In4IrEu in Cmcm | r²SCAN | net magnetization: 0.0 μB/atom
Co3Al2Si in P-3m1 | r²SCAN | net magnetization: 0.2 μB/atom
2H delafossite silver aluminate | r²SCAN+rVV10 | net magnetization: 0.0 μB/atom
Al2NbTi3 in I4/mmm | r²SCAN | net magnetization: 0.0 μB/atom
Fe9Si3O16 in R3m | r²SCAN+U (remark: the magnetic order is undecided) | net magnetization: 0.7 μB/atom
primitive tetragonal Rh4YB4 | GGA-PBE | net magnetization: 0.0 μB/atom
CuRhZr4 in I422 | r²SCAN | net magnetization: 0.0 μB/atom
VTa3C3 in R3m | r²SCAN | net magnetization: 0.0 μB/atom
Al3PtNi2Y3 in P-62m | r²SCAN | net magnetization: 0.0 μB/atom
LaPd3O in P4/nmm | r²SCAN (remark: the magnetic order is undecided) | net magnetization: 0.1 μB/atom
BeLiBN2 in P-42_1m | GGA-PBE | net magnetization: 0.0 μB/atom
CsRuP2O8 in P-3c1 | r²SCAN | net magnetization: 0.0 μB/atom